Computed values

1. Ca3Pt2Ga9 [C2/m], neutral Ga vacancy (5-fold site), 28-atom cell, from the pure elements: r2SCAN+SOC (remark: doubtful: it includes the strain energy of another functional's geometry) defect formation enthalpy ΔHf 1.23 eV
2. Hf₄Cu₄Ge₂Si₂Bi₃Sb [Fmm2]: r2SCAN+SOC density of states within about 0.4 eV of the Fermi energy 0.234 states/eV per atom